Calculated properties

SnGa<sub>2</sub>Ag<sub>9</sub> (P4/mmm), substitutional Cd on the Ag site (CdAg) (site 2 of 4), 1 in 18
functional: r2SCAN
remark: doubtful
substitution energy E<sub>sub</sub>: 0.02 eV

Rb<sub>2</sub>TeCl<sub>2</sub>Br<sub>4</sub> (I4/m), (1 0 1)-oriented surface, 6.1 Å film
functional: HSE06
surface energy γ: 0.04 J/m^2

Sr4Ca4Mg3Ag (P1)
functional: PET-OMat-S (machine-learned potential)
cell volume per atom: 39.5 Å³/atom

IrRuYSi<sub>2</sub> (I-4m2)
functional: SG4
average DOS within approximately ±0.4 eV of the Fermi level: 0.353 states/eV per atom

CdAg<sub>2</sub>GeSe<sub>2</sub>Te<sub>2</sub> (Fmm2)
functional: PBEsol
softest optical mode frequency at q = 0 (negative if unstable): 22.12 cm-1

CuAuTiHf (P4mm)
functional: PBEsol
average DOS within approximately ±0.4 eV of the Fermi level: 0.549 states/eV per atom
G<sub>VRH</sub>: 68.40 GPa
Young's modulus (Voigt–Reuss–Hill average): 178.3 GPa
elastic modulus C<sub>11</sub>: 202.9 GPa
elastic modulus C<sub>12</sub>: 122.0 GPa
elastic modulus C<sub>13</sub>: 122.5 GPa

LiAgInGaS4 (C2)
functional: mTASK
calculated E<sub>gap</sub>: 3.08 eV

alpha-vanadium pentoxide, substitutional Bi on the vanadium site (Bi<sub>V</sub>), 1 in 8
functional: DD-r2SCANH
calculated width of the largest electronic gap close to E<sub>F</sub>: 3.272 eV
calculated energy gap between occupied and unoccupied states: 3.272 eV
measured: undoped V2O5 (Pmmn): band gap 2.17 eV

ordered InP<sub>0.6</sub>Sb<sub>0.4</sub> (C2), (1 0 0)-oriented surface, 4.8 Å film
functional: r2SCAN
electron work function: 4.17 eV

ordered ZrSn<sub>0.5</sub>Si<sub>0.5</sub>Te (P-4m2), neutral Sn vacancy (VSn), 24-atom cell, from the pure elements
functional: PBEsol
formation enthalpy: 2.13 eV

tin dioxide, two-dimensional (2D) nanosheet
functional: HSE06
electron affinity: 5.14 eV

WSTe (Cm), neutral Te on the S site (TeS) (site 4 of 4), 24-atom cell
functional: optB88-vdW
calculated width of the largest electronic gap close to E<sub>F</sub>: 0.581 eV
calculated energy gap between occupied and unoccupied states: 0.581 eV

Zn<sub>2</sub>Ni<sub>3</sub>Ti (P4/mmm), (1 1 0)-oriented surface, 7.7 Å film
functional: r2SCAN
average DOS within approximately ±0.2 eV of the Fermi level: 0.646 states/eV per atom

Al<sub>3</sub>PAs<sub>2</sub> (Pm), neutral P on the Al site (PAl) (site 3 of 6), 48-atom cell, from the pure elements
functional: optB86b-vdW
remark: doubtful: it includes the strain energy of another functional's geometry
formation enthalpy: 2.84 eV

HgGeTe (P3m1), substitutional Ga on the Hg site (GaHg), 16.7% Ga
functional: LDA
average DOS within approximately ±0.4 eV of the Fermi level: 0.334 states/eV per atom

AgRbH<sub>2</sub>Br<sub>4</sub> (I222), (0 1 0)-oriented surface, 12.1 Å film
functional: PET-OMat-S (machine-learned potential)
remark: doubtful: the cells may differ in a second way, such as a distortion that only some of them made, so their differences needn't come from the stated change
surface energy γ: 0.03 J/m^2